Computed values

Within DFT (PBEsol), a (101)-oriented film of CCo4Ga2Mn2 (thickness: approx. 8 Å, indexing: ordered cell, substitution: Ni for outermost Co) is found to have a nearest-neighbor distance averaged over all atoms of 2.025 Å, a vertical distance between the top and bottom atoms of 6.872 Å and a shortest interatomic distance between a substituted site and the remainder of the film of 1.882 Å.
Within DFT (PBEsol), the (100) surface of Zr4PtZn (space group C2/m) (21.7 Å film) is found to have a nearest-neighbor distance averaged over all atoms of 2.826 Å, a film thickness (nucleus to nucleus) of 19.68 Å and a shortest nearest-neighbor distance of 2.717 Å.
Within r2SCAN meta-GGA, a (110)-oriented Ga3Rh2Ru surface (space group P4/mmm) (8.5 Å slab) is found to have a nearest-neighbor distance averaged over all atoms of 2.543 Å, a film thickness (nucleus to nucleus) of 6.536 Å and a shortest nearest-neighbor distance of 2.497 Å.
Within r2SCAN meta-GGA, the (0001) surface of Ta4Mo (space group R-3m) (14.1 Å film) is found to have a nearest-neighbor distance averaged over all atoms of 2.732 Å, a film thickness (nucleus to nucleus) of 12.78 Å and a shortest nearest-neighbor distance of 2.624 Å.
a (001)-oriented CdF6Zr surface (space group Fm-3m) (16.9 Å slab) was studied in HSE06 hybrid DFT, where its nearest-neighbor distance averaged over all atoms equals 2.028 Å, its film thickness (nucleus to nucleus) equals 16.83 Å and its shortest nearest-neighbor distance equals 1.901 Å.
A 2D form of ordered In0.5Ga0.5S0.5Te0.5 (space group R3m) (1L nanosheet) was studied in r2SCAN+D3(BJ), where its nearest-neighbor distance averaged over all atoms equals 2.588 Å, its vertical distance between the top and bottom atoms equals 5.004 Å and its length of lattice vector a equals 3.986 Å.
A (001)-oriented film of RhTa (~11 Å thick ({0001} of the parent hexagonal lattice), outermost Rh replaced by Ir) was studied in DFT (PBEsol), where its nearest-neighbor distance averaged over all atoms equals 2.656 Å, its vertical distance between the top and bottom atoms equals 9.210 Å and its shortest interatomic distance between a substituted site and the remainder of the film equals 2.628 Å.
Within DFT (PBEsol), a (11-20) film of TiMoC (about 8 Å thick, with Zr for the outermost Ti) is found to have a nearest-neighbor distance averaged over all atoms of 2.056 Å, a vertical distance between the top and bottom atoms of 6.550 Å and a shortest interatomic distance between a substituted site and the remainder of the film of 2.149 Å.
A (001) film of Fe2Pt (about 11 Å thick, with Cu for the outermost Fe) was studied in DFT (PBEsol), where its nearest-neighbor distance averaged over all atoms equals 2.565 Å, its vertical distance between the top and bottom atoms equals 9.231 Å and its shortest interatomic distance between a substituted site and the remainder of the film equals 2.551 Å.
Within HSE06 hybrid DFT, a (11-20)-oriented AsFrZn surface (space group P-6m2) (8.5 Å slab) is found to have a nearest-neighbor distance averaged over all atoms of 2.766 Å, a film thickness (nucleus to nucleus) of 7.817 Å and a shortest nearest-neighbor distance of 2.310 Å.
a (100)-oriented CuNbPtRh surface (space group I-4m2) (7.8 Å slab) was studied in r2SCAN meta-GGA, where its nearest-neighbor distance averaged over all atoms equals 2.646 Å, its film thickness (nucleus to nucleus) equals 5.941 Å and its shortest nearest-neighbor distance equals 2.605 Å.
Within r2SCAN meta-GGA, the (100) surface of ScTiN (space group Pnma) (10.6 Å film) is found to have a nearest-neighbor distance averaged over all atoms of 2.105 Å, a film thickness (nucleus to nucleus) of 9.963 Å and a shortest nearest-neighbor distance of 2.005 Å.